DFT results

Task: estimate the LDA result for CuSnZr (space group Pnma, No. 62).
Answer: repulsion by spin fluctuations μₛ 0.08

Task: estimate the LDA result for HfNi4Pd (space group F-43m, No. 216).
Answer: repulsion by spin fluctuations μₛ 0.44

Task: estimate the LDA result for LaMg4Ni (space group P-62m).
Answer: repulsion by spin fluctuations μₛ 0.52

Q: What does LDA give for Ti4CN3 (space group R-3m)?
A: The repulsion by spin fluctuations μₛ is 0.09.

Q: What does LDA give for NiV3Zr2 (space group P63/mmc, No. 194)?
A: The repulsion by spin fluctuations μₛ is 0.31.